DFT results

Calculations on a neutral Cr-site vacancy (V_Cr) in a sheet of GeCrTe3 (30-atom simulation cell) with LDA (remark: doubtful: the moment doesn't fit the electron count, so bands are partly filled on this k-mesh) yield a net magnetic moment of the simulation cell (spin only) of 13.01 μB and a maximum site-projected spin moment of 2.973 μB.
With GGA-PBEsol, we obtain for tetragonal RuRh2PtAl4 (P4mm) a DOS within ~0.4 eV of EF of 0.278 states/eV per atom.
Calculations on the (11-20) WC-type niobium(III) nitride surface (P-6m2) (8.7 Å thin film) with rev-vdW-DF2 yield a work function φ of 4.30 eV. Experimentally, NbN (phase not stated) has a work function of 3.92 eV.
Calculations on the (010) monoclinic Al6P2As3Sb surface (Cm) (12.1 Å thin film) with HSE06@PBE yield a calculated band gap of 2.06 eV.